Compound & Space group & Functional & Result \\
\hline
orthorhombic IrWP & Pnma, no. 62 & r²SCAN & plasma energy ħω_p 1.29 eV; Fermi velocity v$_{F}$ (rms) 2.51 ×10⁵ m/s; product of resistivity and mean free path 80.3 ×10⁻¹⁶ Ω m²; lowest Drude plasma frequency 1.00 eV; ω$_{p}$,max 1.62 eV; ρ × λ (best axis) 52.7 ×10⁻¹⁶ Ω m² \\
triclinic Zr$_{2}$ON$_{2}$ & P1, no. 1 & r²SCAN & number of 4d electrons per zirconium atom in filled states 1.9; centre of gravity of the occupied Zr 4d states with respect to the top of the valence band -3.26 eV; number of 2p electrons per oxygen atom in filled states 4.9; centre of gravity of the occupied O 2p states with respect to the top of the valence band -3.61 eV; number of 2p electrons per nitrogen atom in filled states 4.2; centre of gravity of the occupied N 2p states with respect to the top of the valence band -2.24 eV \\
trigonal NbRb$_{2}$F$_{6}$ & P-3m1, no. 164 & r²SCAN & shear modulus 15.0 GPa; Young's modulus of elasticity 38.5 GPa; Poisson's ratio 0.29; D$_{calc}$ 4.15 g/cm^3; bulk modulus −V(∂P/∂V) 30.2 GPa; elastic anisotropy (universal index) 0.21 \\
Sb4Te2Se & R-3m & r2SCAN+rVV10 & volume-normalised absorption cross-section of a small spherical particle in water over 400–700 nm 7.1 μm²/μm³; volume-normalised absorption cross-section of a small spherical particle in water over 700–1350 nm 1.7 μm²/μm³ \\
cubic ZrYBa$_{2}$O$_{6}$ & Fm-3m, no. 225 & HSE06 & calculated energy gap for one spin direction 6.04 eV \\
zircon-type europium(III) arsenate & - & r²SCAN & normalized volume derivative of the magnetic moment, (V/M)(dM/dV) 0.20; bulk modulus −V(∂P/∂V) 119 GPa \\
orthorhombic AgSr$_{2}$F$_{6}$ & Cmce, no. 64 & r²SCAN & shear modulus 30.0 GPa; Young's modulus of elasticity 78.4 GPa; Poisson's ratio 0.31; D$_{calc}$ 4.67 g/cm^3; bulk modulus −V(∂P/∂V) 67.7 GPa; elastic anisotropy (universal index) 0.04 \\
tetragonal In$_{5}$Rh$_{4}$Ru & P4/mmm, no. 123 & r²SCAN & unscreened free-electron (Drude) plasma energy 4.11 eV; lowest bare plasma energy over all polarisations 3.87 eV; lowest plasmon energy 12.86 eV; percentage of solar radiation absorbed by an opaque slab 46 %; luminous transmittance T$_{lum}$ for a 10 nm thin film 30 %; spectral extent of optical hyperbolicity 0.00 eV \\
rhombohedral SnTl$_{3}$Na$_{3}$O$_{8}$ & R-3m, no. 166 & HSE06 & calculated smallest valence-to-conduction band separation at the same k-point 2.16 eV; calculated band-gap energy (incl. SOC) 2.15 eV; calculated direct band gap with SOC 2.15 eV \\
RbGe2VCl8 & P-1 & r2SCAN+U+rVV10 & electron band mass 11.00 m0 \\
monoclinic ULa$_{2}$Tl$_{3}$Se$_{6}$ & C2/m, no. 12 & r2SCAN+rVV10 & energy separation to the next valence band of the same spin 0.00 eV \\
Y2ScSi2 & P4/mbm & r²SCAN & saturation magnetization 0.064 T; spin polarization of the density of states at the Fermi level 14 % \\
hexagonal Sn$_{2}$Ni$_{6}$Si & P-62m, no. 189 & r²SCAN & E$_{f}$ -0.23 eV atom⁻¹ \\
tetragonal TcV$_{5}$Si$_{2}$ & P-4m2, no. 115 & r²SCAN & average Bader charge of V 0.65 e; average Bader charge of Tc -0.93 e; average Bader charge of Si -1.15 e \\
orthorhombic PtRh$_{2}$ & Pnma, no. 62 & r²SCAN & N(E$_{F}$) with SOC 1.48 per eV per atom; cohesive energy with SOC 5.25 eV atom⁻¹ \\
tetragonal BiSn$_{4}$In$_{15}$ & P4/mmm, no. 123 & r²SCAN & atomic volume 26.9 A^3/atom \\
tetragonal PdRh$_{4}$Ta$_{5}$ & P4/mmm, no. 123 & r²SCAN & absorptive part ε$_{2}$ of the interband dielectric function averaged from 800 to 2500 nm 30 \\
CsZnVP6O18 & P1 & r2SCAN+U & opposite-spin valence band edge below the VBM 1.18 eV; energy of the other spin channel's band edge above the conduction band minimum 1.26 eV \\
rhombohedral CuRb$_{5}$P$_{2}$ & R-3m, no. 166 & r2SCAN+rVV10 shifted to the HSE06 gap & calculated onset energy in excess of the band gap E$_{g}$ 0.71 eV; direct absorption onset at α = 10 μm⁻¹ 2.57 eV; α$_{dir}$(589 nm) 0.36 per μm; limiting efficiency of a 0.5-micrometre-thick solar cell based on the direct absorption spectrum 12.4 % \\
rhombohedral InAuAgSr & R3m, no. 160 & r²SCAN & V$_{zz}$(Sr) -3.37 ×10²¹ V/m²; EFG asymmetry parameter η at the Sr site 0.00; unsigned quadrupole coupling constant (QCC) of Sr 24.9 MHz; Sr NQR frequency ν$_{NQR}$ (highest line) 4.15 MHz; V$_{zz}$(Ag) 11.2 ×10²¹ V/m²; EFG asymmetry parameter η at the Ag site 0.00 \\
tetragonal MoUK$_{2}$O$_{6}$ & I4/mmm, no. 139 & r2SCAN+U & average Bader charge of K 0.85 e; average Bader charge of U 2.98 e; average Bader charge of Mo 2.43 e; average Bader charge of O -1.18 e \\
cubic Mn$_{11}$Si$_{5}$ & Pm-3m, no. 221 & r²SCAN & volume-normalised absorption cross-section of a small spherical particle in water over 400–700 nm 8.5 μm²/μm³; volume-normalised absorption cross-section of a small spherical particle in water over 700–1350 nm 5.4 μm²/μm³ \\
orthorhombic Ca$_{3}$GeS$_{4}$ & Pmm2, no. 25 & r²SCAN & hydrostatic pressure coefficient of the energy gap -42.0 meV/GPa; calculated band gap volume deformation potential 2.44 eV; calculated volume deformation potential of the minimum direct band gap 2.40 eV; bulk modulus −V(∂P/∂V) 58.1 GPa \\
orthorhombic Al$_{10}$Cu$_{2}$La & Fmmm, no. 69 & r²SCAN & interband ε$_{2}$ at 0.5 eV 149; interband ε$_{2}$ at 0.75 eV 106; interband ε$_{2}$ at 1 eV 85; interband ε$_{2}$ at 1.25 eV 59; interband ε$_{2}$ at 1.5 eV 43; interband ε$_{2}$ at 2 eV 28 \\
monoclinic MnGeF$_{6}$ & P2$_{1}$/c, no. 14 & r2SCAN+U & electron band mass 0.61 m0 \\
trigonal SnGaPd$_{4}$Ba$_{2}$ & P-3m1, no. 164 & r²SCAN & shear modulus 20.9 GPa; Young's modulus of elasticity 56.1 GPa; Poisson's ratio 0.34; D$_{calc}$ 7.39 g/cm^3; bulk modulus −V(∂P/∂V) 57.3 GPa; elastic anisotropy (universal index) 1.2 \\
trigonal MnZnBaF$_{6}$ & P312, no. 149 & r2SCAN+U & bulk modulus B 63 GPa \\
monoclinic TiGeO$_{4}$ & P2$_{1}$/c, no. 14 & r²SCAN & hydrostatic pressure coefficient of the energy gap 5.7 meV/GPa; calculated band gap volume deformation potential -1.38 eV; calculated volume deformation potential of the minimum direct band gap -1.38 eV; bulk modulus −V(∂P/∂V) 240 GPa \\
tetragonal AgCaF$_{4}$ & I4$_{1}$/a, no. 88 & r²SCAN & ab-plane hole mass 18 m0 \\
orthorhombic InAgLa$_{2}$Te$_{5}$ & Cmc2$_{1}$, no. 36 & r2SCAN+rVV10 & average Bader charge of Ag 0.20 e; average Bader charge of La 1.73 e; average Bader charge of In 0.82 e; average Bader charge of Te -0.90 e \\
orthorhombic Sn$_{2}$PbPo$_{3}$ & Immm, no. 71 & r2SCAN+rVV10 & interband ε$_{2}$ at 3 eV 7.8; interband ε$_{2}$ at 5 eV 1.1 \\
rhombohedral NpHgTl$_{2}$Br$_{6}$ & R3, no. 146 & r2SCAN+U & average Bader volume of Tl 33.9 Å^3; average Bader volume of Hg 47.7 Å^3; average Bader volume of Np 19.6 Å^3; average Bader volume of Br 41.3 Å^3 \\